Formula & Space group & Method & D(E) averaged from about 0.4 eV below to about 0.4 eV above E$_F$ [states/eV per atom] \\
\hline
CuF3 & Im-3 & HSE06 hybrid DFT & 0.234 \\